Computed values

GGA-PBE gives Pb substituting for Sb (site 3 of 3) in BiSbTe2 (P3m1) (1 in 9) (remark: doubtful: it includes the strain energy of another functional's geometry) a substitution energy of 0.32 eV.
WC predicts that a substitutional antimony impurity at the silicon site (site 2 of 4) in CGe<sub>5</sub>Si<sub>6</sub> (Pmm2) (site fraction 1/12) (remark: doubtful: it includes the strain energy of another functional's geometry) has a substitution energy of 0.29 eV.
SevenNet-0 (machine-learned potential) gives O substituting for F (next to 3 Sn and 1 Sr) in SrSnF4 (R-3m) (1 in 16) a substitution energy of 1.59 eV.
MACE-MPA-0 (machine-learned potential) predicts that Ge substituting for Al in In3BiAlSb3 (R3m) (1 in 4) has a substitution energy of 0.82 eV.
r²SCAN gives a substitutional hafnium impurity at the niobium site in CNbTa (P3m1) (site fraction 1/9) a substitution energy of -0.25 eV.
GGA-PBE gives a substitutional silicon impurity at the arsenic site (site 4 of 6) in Al<sub>3</sub>As<sub>6</sub>Ga<sub>2</sub>In (P1) (site fraction 1/12) a substitution energy of 1.60 eV.
PET-OMat-S (machine-learned potential) gives a substitutional boron impurity at the aluminum site in Al<sub>4</sub>CoNi<sub>3</sub> (Im-3m) (site fraction 1/16) a substitution energy of 2.23 eV.
rev-vdW-DF2 gives a substitutional molybdenum impurity at the rhenium site in Cl<sub>4</sub>NRe (I4) (site fraction 1/4) a substitution energy of -0.02 eV.
GGA-PBE predicts that a substitutional antimony impurity at the germanium site (next to 1 Pb and 3 Si) in Ge<sub>2</sub>PbSi (R3m) (site fraction 1/14) has a substitution energy of 0.26 eV.
GGA-PBE predicts that Se substituting for Sb in SrCuSb (P63/mmc) (1 in 8) (remark: doubtful) has a substitution energy of -0.18 eV.
PET-OMat-S (machine-learned potential) predicts that a substitutional zirconium impurity at the yttrium site in HSeY (P-6m2) (+0.5% biaxial strain in the (0001) plane (indexed on the ordered cell), 1 in 8) has a substitution energy of 1.66 eV.
GGA-PBE predicts that a substitutional germanium impurity at the aluminum site in Al<sub>4</sub>CuTi (I4/mmm) (site fraction 1/16) (remark: doubtful: it includes the strain energy of another functional's geometry) has a substitution energy of -0.61 eV.
GGA-PBE gives a substitutional copper impurity at the zinc site in N<sub>2</sub>SiZn (R3m) (site fraction 1/7) a substitution energy of 1.50 eV.
optB88-vdW predicts that a substitutional bismuth impurity at the tungsten site in MoSe<sub>3</sub>TeW (P3m1) (site fraction 1/4) (remark: doubtful: it includes the strain energy of another functional's geometry) has a substitution energy of 3.70 eV.
DFT-LDA gives a substitutional antimony impurity at the tin site (next to 6 Se) in S<sub>4</sub>Se<sub>4</sub>Sn<sub>3</sub>Ti (P3m1) (site fraction 1/9) (remark: doubtful: it includes the strain energy of another functional's geometry) a substitution energy of 0.69 eV.
PBE+D3(BJ) predicts that a substitutional silicon impurity at the antimony site (3-fold site) in I<sub>2</sub>SSb<sub>2</sub>Se (Pmn2<sub>1</sub>) (site fraction 1/8) has a substitution energy of 0.91 eV.
PET-OMAD-S (machine-learned potential) predicts that phosphorus at a substitutional site (site 2 of 2) in R8 Ge (site fraction 1/32) has a substitution energy of 0.17 eV.
r²SCAN predicts that a substitutional selenium impurity at the phosphorus site (next to 4 Al) in ordered Ga<sub>0.2</sub>Al<sub>0.8</sub>P (I-4) (site fraction 1/15) (remark: doubtful: it includes the strain energy of another functional's geometry) has a substitution energy of 0.79 eV.
r2SCAN+rVV10 gives a substitutional cadmium impurity at the zinc site in cubic Laves phase Zn<sub>2</sub>Zr (site fraction 1/16) a substitution energy of 0.61 eV.
DFT-LDA gives a substitutional oxygen impurity at the nitrogen site in MoN<sub>2</sub>Ta (P-3m1) (site fraction 1/18) (remark: doubtful: it includes the strain energy of another functional's geometry) a substitution energy of -0.66 eV.
MACE-MPA-0 (machine-learned potential) predicts that Ge substituting for Si in C11b NbSi2 (I4/mmm) (1 in 18) has a substitution energy of 0.31 eV.
SevenNet-0+D3(BJ) (machine-learned potential) predicts that a substitutional bismuth impurity at the hafnium site in ordered Hf<sub>0.5</sub>Zr<sub>0.5</sub>S<sub>2</sub> (C2/m) (site fraction 1/6) has a substitution energy of 4.28 eV.
GGA-PBEsol gives a substitutional yttrium impurity at the zirconium site in ordered Hf<sub>0.5</sub>Zr<sub>0.5</sub>O<sub>2</sub> (Pban) (site fraction 1/4) (remark: doubtful: it includes the strain energy of another functional's geometry) a substitution energy of 2.12 eV.
PET-MAD-S 1.6 (machine-learned potential) predicts that a substitutional phosphorus impurity at the tellurium site (site 3 of 4) in hexagonal GeSb<sub>4</sub>Te<sub>7</sub> (P-3m1) (site fraction 1/21) (remark: doubtful: it includes the strain energy of another functional's geometry) has a substitution energy of 0.95 eV.
GGA-PBEsol predicts that a substitutional selenium impurity at the arsenic site (site 2 of 4) in ordered GaAs<sub>0.8</sub>Sb<sub>0.2</sub> (Cm) (site fraction 1/12) (remark: doubtful: it includes the strain energy of another functional's geometry) has a substitution energy of 0.15 eV.
GGA-PBEsol predicts that a substitutional tantalum impurity at the ruthenium site in KLaO<sub>6</sub>Ru<sub>2</sub> (Amm2) (site fraction 1/6) (remark: doubtful) has a substitution energy of -6.28 eV.
r2SCAN+rVV10 predicts that a substitutional arsenic impurity at the germanium site in ordered Sn<sub>0.625</sub>Ge<sub>0.375</sub> (P-43m) (site fraction 1/12) (remark: doubtful) has a substitution energy of 0.15 eV.
DFT-LDA gives a substitutional sulfur impurity at the arsenic site in ordered AlP<sub>0.5</sub>As<sub>0.5</sub> (R3m) (+1.5% biaxial strain in the (0001) plane (cubic {111}), 1 in 7 substituted) a substitution energy of -0.19 eV.
SevenNet-l3i5 (machine-learned potential) gives a substitutional boron impurity at the carbon site in rock-salt CTa (site fraction 1/16) a substitution energy of 0.13 eV.
optB88-vdW predicts that a substitutional arsenic impurity at the selenium site (next to 3 Sb) in GeSb<sub>2</sub>Se<sub>4</sub> (R3m) (site fraction 1/16) (remark: doubtful: it includes the strain energy of another functional's geometry) has a substitution energy of 0.51 eV.
r²SCAN gives a substitutional lead impurity at the antimony site in PtSbY (F-43m) (site fraction 1/8) (remark: doubtful: it includes the strain energy of another functional's geometry) a substitution energy of 1.06 eV.
PET-OMat-S (machine-learned potential) gives a substitutional arsenic impurity at the selenium site (site 6 of 6) in Pt<sub>3</sub>S<sub>2</sub>Se<sub>6</sub>Sn (P3m1) (site fraction 1/24) (remark: doubtful: it includes the strain energy of another functional's geometry) a substitution energy of 0.46 eV.